With harmonic transition-state theory on optB88-vdW//rev-vdW-DF2, we obtain for the surface reaction CH<sub>3</sub>C(CH<sub>2</sub>)N(a) → CH<sub>3</sub>CN(a) + CH<sub>2</sub>(a) on Si-terminated CoSi<sub>2</sub>(111) with N preadsorbed at 5.4 atoms nm⁻² (1.12 nm² cell) (remark: the same calculation in rev-vdW-DF2 missed its lab check on clean surfaces' barriers; the surface itself rearranges; the layer has a lower arrangement that the search missed; the barrier may be too high, as the path starts above the reactants' lowest state; may include a further rebuilding of the surface; the layer is metastable) a log10 of the rate constant of the forward reaction in s⁻¹ at 200 °C of -13.5, a log10 of the rate constant of the forward reaction in s⁻¹ at 300 °C of -8.9 and a log10 of the rate constant of the forward reaction in s⁻¹ at 400 °C of -5.6.

Calculations on the reaction Rh(Cp)* → Rh(cyclo[CCHCHCHCH])* + H* on Si-terminated MnP-type RhSi(011) (axes b < a < c) precovered with 15.2 Si per nm² (1.58 nm² cell) with rev-vdW-DF2 (remark: the surface itself rearranges) yield a d<sub>TS</sub>(C-H), breaking bond of 1.50 Å, an absolute value of the transition-state imaginary frequency, frozen slab of 1101 cm⁻¹, a net atomic Bader charges summed over the adsorbate in the transition state of -2.04 e and a zero-point vibrational energy correction to the forward reaction barrier of -0.18 eV.

Calculations on a vacant Ge site near the boundary between HfO<sub>2</sub> and a Ge(001) substrate (7.5 Å into the Ge from interface 1, the upper (001) face of Ge against HfO2, at a site bonded to 4 Ge) with DFT-HSE06 (remark: one site in one model) yield a net spin magnetic moment in charge state -1 of 1 μB, a minimum Ge–Ge distance across the vacancy (q = -1) of 3.12 Å and a maximum on-site spin moment from Hirshfeld partitioning, on Ge, charge state -1 of 0.31 μB.

Calculations on a knocked-on nitrogen atom in GaN (P6<sub>3</sub>mc, #186) (wurtzite structure, bonded to 4 Ga, 192-atom cell at 0 K, kicked about 3° off [000-1], 3° from pointing at a bonded neighbour, on a line that passes 0.1 Å from the Ga atom 1.9 Å ahead, one trajectory after a recoil of 74 eV) with r²SCAN molecular dynamics (remark: the pseudopotentials are a few % off in the closest collision) yield a PKA displacement magnitude Δr(t = 26.28 fs) of 2.03 Å, a PKA displacement magnitude Δr(t = 38.68 fs) of 2.26 Å, a PKA displacement magnitude Δr(t = 57.78 fs) of 3.94 Å, a PKA displacement magnitude Δr(t = 87.9 fs) of 5.53 Å, a PKA displacement magnitude Δr(t = 131.81 fs) of 5.99 Å and a PKA displacement magnitude Δr(t = 194.32 fs) of 5.83 Å.

Calculations on a surface Zr atom (bonded to 6 O, and to N of the adsorbate; 1.1 Å below the adsorbate-free surface's top heavy atom) beside intact adsorbed HNMe2 on bare (-111) surface of monoclinic ZrO<sub>2</sub> (coverage 0.75 per nm²) with HSE06 ΔSCF on r²SCAN+rVV10 geometries (remark: its lab check passed, but had no case like this; its calibration, in a metal, may not carry over; less sure for a transition metal in a compound) yield a Zr 3d5/2 binding energy (referenced to the vacuum level of the adsorbate-free surface, calibrated to one measured line) of 186.88 eV.

Calculations on a C atom (bonded to 2 H, O and C; one of 3 alike) of intact adsorbed (3-aminopropyl)triethoxysilane on dried non-crystalline SiO<sub>2</sub> with strained, surface-exposed Si and free OH at an areal density of 1.4 nm⁻² (coverage 0.69 per nm²) with PBEsol ΔSCF on r²SCAN+rVV10 geometries (remark: not checked against measurements; one small patch, and a learned potential made the glass; the surface is metastable, as it has a lower form) yield a core-level C 1s binding-energy shift (relative to C bonded to 2 H, O and C in gaseous APTES) of 0.69 eV.

With DFT-r2SCAN, we obtain for the H<sub>i</sub>-H<sub>i</sub> associate in zinc-blende CdTe (F-43m, #216) (charge 0, D2d symmetry, atom: the other of the defect's two H, with 1 H as neighbours) a highest single-atom vibrational wavenumber with all other atoms frozen of 3019 cm⁻¹ and a second-highest vibrational wavenumber from the single-atom partial Hessian (all other atoms frozen) of 432 cm⁻¹.

Calculations on polar orthorhombic (Pca21) Hf0.5Zr0.5O2 with La on 6.25% of the cation sites, Gd on 6.25% of the cation sites and compensating vacancies on 3.12% of the O sites (stress-free, one quasi-random Hf14Zr14La2Gd2O62 cell) with DFT-HSE06 (remark: not checked against measurements; 4f levels left out) yield a calculated E<sub>g</sub> (counting any defect levels) of 5.36 eV.

With DFT-r2SCAN, we obtain for Al diffusing by the vacancy mechanism in VN (P-6m2, #187) (starting from Al on N's site and a vacancy of N, whose lowest pair has Al moved to V's site) (remark: this method missed its lab check; a structure wasn't relaxed in its final electronic state; an upper bound) an activation energy for diffusion with a frozen-in vacancy concentration of 2.10 eV.

With binary-encounter-Bethe (BEB) theory on G0W0 levels//ωB97X-D3(BJ), we obtain for gaseous [ZnCl2]2 (name: zinc dichloride dimer) (remark: not checked against measurements) an electron energy at the peak of the ionisation cross section of 80 eV.

With r²SCAN on r²SCAN+rVV10 geometries, we obtain for the reaction Si-H + HBr → Si-Br + H2 of one molecule with one Si-H bond in hydrogenated amorphous silicon carbide (a-SiC:H, 42 at.% H, Si<sub>40</sub>C<sub>44</sub>H<sub>60</sub> cell) (lowest found in a search over such bonds) (remark: the same calculation in r2SCAN+rVV10 missed its lab check on reaction energies; the glass is a bond-switching model) a ΔE<sub>r</sub> (free gas + empty glass → reacted glass + free gaseous byproduct, < 0 if favorable) of -0.81 eV.

Calculations on the SiH<sub>3</sub>CH<sub>3</sub>* → SiH<sub>2</sub>CH<sub>3</sub>* + H* step on Ni/Si-terminated NiSi(111) carrying 1.9 preadsorbed N,N'-dimethylacetamidinate (Me-amd) ligands per nm² (1.54 nm² cell, Me-amd: N,N'-dimethylacetamidinate) with r²SCAN+rVV10//rev-vdW-DF2 (remark: the same calculation in rev-vdW-DF2 missed its lab check on clean surfaces' barriers; the search may have missed a lower arrangement of the layer) yield an activation energy from the adsorbed reactant of 0.45 eV and an E<sub>TS</sub> relative to the gas-phase reactant of 0.07 eV.

With ωB97M-V/SMD//B3LYP-D4, we obtain for the first transition state in the aqueous cleavage of the Si-O bond of Si(OH)3-OTi(OH)3 (a cluster model of a silicate of Ti) by acid hydrolysis with H3O⁺ (3 further explicit waters, etchant at 1 mol/L, associative path; at this point: Si-O forms and H transfer) a Si-O WBO (bond to leaving group) of 0.62, an IAO-derived charge of the silicon center of 1.87 e, an IAO partial charge of the leaving oxygen atom of -0.78 e and a Wiberg bond index (WBI) for the incipient Si–O bond of 0.46.

Calculations on the Si<sub>N</sub>-C<sub>N</sub> associate in beta-Si<sub>3</sub>N<sub>4</sub> (P6<sub>3</sub>/m, #176) (charge +1, spin 1/2, on the N site with 3 Si at a mean 1.73 Å and the N site with 3 Si at a mean 1.73 Å, about C1 symmetry, nucleus: Si with 3 N at 1.73 to 1.76 Å and 1 C at 1.86 Å, 2.88 Å from the atom with the most spin) with DD-PBE0 on HSE06 geometries (remark: this charge is never the stable one; the isotropic part lacks core polarization) yield an isotropic HFCC of ²⁹Si of -23.9 MHz and an axial component b of the ²⁹Si hyperfine tensor (A∥ = a + 2b) of -1.50 MHz.

Calculations on the reaction BH<sub>3</sub>* → BH<sub>2</sub>* + H* on Ir(211) precovered with 1.6 hfac per nm² (1.82 nm² cell, hfac: hexafluoroacetylacetonate) with harmonic transition-state theory on rev-vdW-DF2 (remark: this method missed its lab check on clean surfaces' barriers; an adsorbed state may be short-lived; no saddle, as the path falls straight to the products; may be too fast, as any rise to the separated fragments isn't counted; a reactant or product has no intact minimum; further bonds break past the saddle) yield a log10 of the backward rate constant in site⁻¹ s⁻¹ at 300 °C and unit coverages of 11.9.

With r²SCAN+rVV10, we obtain for a neutral As atom on Si's site in clean Si(001)-2×1, strained by +1.5% in its plane (2.44 nm² cell) (remark: a carrier lies partly on the slab's underside; the reference's carrier lies at the surface, so it depends on that one's depth) a Hirshfeld charge of the As atom (in the top atomic layer) of -0.05 e, a Hirshfeld charge of the As atom (in the second atomic layer) of 0.01 e, a Hirshfeld charge of the As atom (in the third atomic layer (between the dimer rows)) of 0.03 e, a Hirshfeld charge of the As atom (in the third atomic layer (under a dimer row)) of 0.03 e, a Hirshfeld charge of the As atom (in the fourth atomic layer (between the dimer rows)) of 0.03 e and a Hirshfeld charge of the As atom (in the fourth atomic layer (under a dimer row)) of 0.00 e.

Calculations on interstitial hydrogen in amorphous indium tin oxide (In:Sn = 9:1) (153-atom sample no. 1) with DD-PBE0 + transition-state theory with r²SCAN prefactors (remark: a learned potential made the glass; the activation energy is too high, to judge by measurements on In-Ga-Zn oxides) yield a diffusion activation energy of the defect (charge state +1, 100–400 °C) of 1.27 eV and a log10 of the frequency factor D<sub>0</sub> for diffusion in cm²/s, charge +1, 100–400 °C of -1.0.

Calculations on an N atom (bonded to 2 C and Zr, and to Mg of the surface; N-C 1.46 Å, N-Zr 2.17 Å, N-surface Mg 2.29 Å; one of 2 alike) of intact adsorbed Zr(NMe2)4 on bare MgO (100) substrate (coverage 0.71 per nm²) with HSE06 ΔSCF on r²SCAN+rVV10 geometries (remark: not checked against measurements) yield a N 1s core-level shift relative to N bonded to 2 C and Zr in gas-phase Zr(NMe2)4 of -0.52 eV.

With DFT-r2SCAN, we obtain for an O atom (bonded to 3 Ga; 3.09 Å from the defect) at an O vacancy with one H 2.2 Å away (charge -1; as H on metal; the missing O was bonded to 2 Ga and 1 Zn; the metals nearest to the vacant site are Ga at 1.6 Å, Ga at 1.7 Å, Zn at 2.4 Å, Ga at 3.0 Å and Ga at 3.1 Å) in amorphous Ga-Zn-O with Ga:Zn = 5:1 (remark: not checked against measurements; a learned potential made the glass; metals trap two of the electrons; without the cell's charged background, about 0.2 eV higher per unit of positive charge; with the core hole its sign may differ) an initial-state O 1s binding energy relative to the average for oxygen in the defect-free film of 0.24 eV and an initial-state ΔBE(O 1s) vs. the same atom without the defect of 0.03 eV.

With HISS + one-dimensional multiphonon theory with HSE06 coupling, we obtain for the V<sub>Ga</sub>-F<sub>O</sub> associate in monoclinic Ga<sub>2</sub>O<sub>3</sub> (on the Ga site with 4 O neighbours at a mean 1.84 Å and the O site with 3 Ga neighbours at a mean 1.91 Å, net spin 1 μB at charge -1 and 0 μB at charge -2, in a metastable form at charge -2) (remark: the host also self-traps holes; from an extrapolated curve; other routes probably dominate; such values missed their lab check badly, and real capture can be far faster) a hole-capture cross section of the -2 charge state at 300 K, direct multiphonon process of 8.4e-19 cm².

With rev-vdW-DF2, we obtain for the reaction HfCpNCl* → HfCpCl* + N* on Hf/N-terminated HfN(100) (remark: this method missed its lab check) an activation energy from the adsorbed reactant of 2.61 eV.

Calculations on transition state 2 for aqueous-phase rupture of the Si–N bond by H₂O with NH<sub>3</sub> assistance in a Si(OH)<sub>2</sub>F-NHSiH<sub>3</sub> cluster representing silicon nitride (3 further explicit waters, etchant at 1 mol/L, associative path; at this point: H transfer) with B3LYP-D4/C-PCM yield a Si-N bond distance (bond to the leaving group) of 1.866 Å and an imag. freq. (abs. value) of 1050 cm⁻¹.

Calculations on Zn 4-atom cluster on the bare (001) face of tetragonal W<sub>2</sub>N (β-Mo<sub>2</sub>N-type) (lowest flat-lying form) with DFT-PBEsol (remark: the surface is metastable, as it has a lower form) yield a r<sub>min</sub>(Zn-Zn) within the cluster of 2.86 Å, a d<sub>min</sub> to surface N of 2.11 Å, a cluster net charge from Bader analysis of -0.22 e, a Σm_Hirshfeld over the cluster atoms (spin only) of 0.0 μB and a cluster/support interaction energy with the isolated cluster kept at its adsorbed geometry (positive for attraction) of 7.52 eV.

With DD-PBE0 on HSE06 geometries, we obtain for the N<sub>C</sub>-C<sub>Si</sub> associate in 3C-SiC (F-43m, #216) (3C polytype, charge 0, spin 1/2, about C3v symmetry, nucleus: N with 3 Si at 1.77 Å, part of the defect, 2.72 Å from the atom with the most spin) an a<sub>iso</sub>(¹⁴N) of 15.5 MHz, a ¹⁴N dipolar HFCC A<sub>dip</sub> (A∥ = A<sub>iso</sub> + 2A_dip) of 0.47 MHz, a ¹⁴N nuclear quadrupole coupling constant of -2.45 MHz and an atomic spin population (Voronoi partitioning) of 0.014 electrons.